1. InPS4 [I-4, No. 82], neutral In vacancy, 30-atom cell, chemical potentials of the pure elements: PBE defect formation energy 3.93 eV
2. romarchite (tin monoxide), sheet, 3-layer: LDA electron affinity 4.27 eV [experimental value: SnO (P4/nmm): electron affinity = 3.8 eV (printed film about 4 nm thick, UPS)]
3. KInP2S7 [C2], neutral S vacancy (site 4 of 4), 33-atom cell: PBE mean outward shift of the defect site's first shell of neighbours -0.310 Å, largest shift of a host atom 0.667 Å
4. Zn2Mg2SiGeS8 [C2/m, No. 12]: r²SCAN+SOC computed widest gap near the Fermi level 0.266 eV, computed gap between filled and empty levels 0.266 eV
5. InIrCo3Fe3 [Pmmm, No. 47]: PBEsol net moment 1.72 μB per atom
6. Pb2CdHg2Ni [R-3m, No. 166], (11-20) surface plane, 9.3 Å thin film: PBEsol surface energy 0.55 J/m²
7. Al2PAs [Pm, No. 6], neutral Al vacancy (site 2 of 6), 24-site supercell: PBEsol (remark: doubtful: the moment doesn't fit the electron count, so bands are partly filled on this k-mesh) net spin moment of the cell 0.729 μB, largest spin moment on one atom 0.129 μB
8. InSc5N6 [C2/m, No. 12]: PET-MAD-S 1.6 (machine-learned potential) (remark: without LO-TO splitting) top optical phonon 628 cm⁻¹
9. Fe5Rh2Pd3 [P4/mmm]: r²SCAN+rVV10 net moment 1.84 μB per atom
10. TiFe3Co2 [Cmmm], (100) surface, 8.0 Å film: EAM (force field) surface energy 1.74 J/m²
11. SnInAg2, (010) film, thickness ≈ 10 Å, indices referred to the ordered cell, Sb substituted for the outermost In: r2SCAN (remark: doubtful) density of states within about 0.2 eV of the Fermi level 0.311 states/eV per atom
12. HfZrO4 [P21/m], (010) surface, 5.4 Å film: PBE computed smallest direct gap 3.167 eV
13. TiZrSi2 [Pmn21, No. 31], (100) surface plane, 9.2 Å thin film: LDA surface energy 2.26 J/m²
14. lead selenide [Cmcm, No. 63], sheet, 4-layer: HSE06@PBE electron affinity 3.41 eV [experimental value: PbSe (Fm-3m): electron affinity = 4.2 eV]
15. Sr2TiSnO6 [P4/mmm]: MACE-MPA-0+D3(BJ) (machine-learned potential) volume 12.8 Å³ per atom
16. AgCa [Cmcm, No. 63], (001) surface plane, 4.7 Å thin film: PBE (remark: doubtful) density of states within about 0.2 eV of the Fermi level 0.384 states/eV per atom
17. CaSn3Se3S [Pm-3m]: MACE-MPA-0+D3(BJ) (machine-learned potential) bulk modulus 54 GPa
18. CoTi, (110) film, about 8 Å thick, with Zr for the outermost Ti: PBEsol density of states within about 0.2 eV of the Fermi level 0.780 states/eV per atom
19. InGaSSe [R3m], Cl substituting for S (next to 3 In), 1 in 8: SevenNet-l3i5 (machine-learned potential) (remark: doubtful: it includes the strain energy of another functional's geometry) substitution energy -0.39 eV
20. carbon, P at a substitutional site in a sheet, 5.56% P doping: PBE ionization potential 4.51 eV
21. γ-CuTi, (001) surface plane, 5.9 Å thin film: PBE mean distance to the nearest neighbour 2.594 Å, distance between the film's outermost nuclei 4.130 Å, shortest distance between two atoms 2.562 Å
22. GaSc2N3 [Cmc21, No. 36]: LDA computed band gap 0.88 eV
23. C15 V2Ta [Fd-3m, No. 227], neutral vanadium vacancy, 24-atom cell, Ta-rich growth conditions: r2SCAN defect formation energy 2.59 eV
24. Ta2VB6 [R-3m], Mo substituting for V, 1 in 4: r2SCAN density of states within about 0.4 eV of the Fermi level 0.387 states/eV per atom